Computed values

The band of the Si-As stretch of AsH2 bonded to Si (mixed with the motion of the slab's own bonds; one mode per cell) at the reacting site after the step AsH3(g) → AsH2* + H* (at the two atoms of one dimer (bare Si and bare Sn)) on clean Si(001)-(2×1) surface (lateral cell size 2.4 nm²) was studied in PBEsol (remark: not checked against measurements; the product may have lower forms; less sure, as it couples to atoms that were held; rough, from few k-points), where its infrared intensity (per cell, summed over both in-plane directions) equals 49 km/mol.

structurally amorphous Ti<sub>72</sub>Si<sub>18</sub>O<sub>10</sub> (simulated melt quench, clamped nuclei) was studied in PBEsol + Kubo-Greenwood (remark: the same calculation in r2SCAN missed its lab check on glasses; a learned potential made the glass), where its residual resistivity equals 190 μΩ cm.

H on N's site at the threading edge (a-type) dislocation in GaN (P63mc) (Burgers vector 1/3⟨11-20⟩, line along [0001], glide plane (1-100), core structure: 8 ring, one defect per 10.4 Å of line) was studied in r²SCAN (remark: not checked against measurements), where its transition level above the bulk valence band (+2/+1, at the core) equals 0.76 eV, its transition level above the bulk valence band (+1/0, at the core) equals 0.93 eV, its transition level above the bulk valence band (0/-1, at the core) equals 1.85 eV and its transition level above the bulk valence band (+2/0, in the bulk) equals 1.68 eV.

the reaction Mo(C6H6)2* → Mo(cyclo[CCHCHCHCHCH])(C6H6)* + H* on Si-terminated tetragonal MoSi2(112) precovered with 4.8 I per nm² (1.65 nm² cell) was studied in harmonic transition-state theory on rev-vdW-DF2 (remark: this method missed its lab check on clean surfaces' barriers; includes a transfer of charge that depends on the cell, and is probably overstated; the surface itself rearranges; the layer rearranges into a higher form than its reference, and a lower one may exist; only an estimate, as no saddle converged; may be too fast, as any rise to the separated fragments isn't counted), where its log10 of the forward rate constant in s⁻¹ (200 °C) equals -1.3, its log10 of the forward rate constant in s⁻¹ (300 °C) equals 1.0 and its log10 of the forward rate constant in s⁻¹ (400 °C) equals 2.6.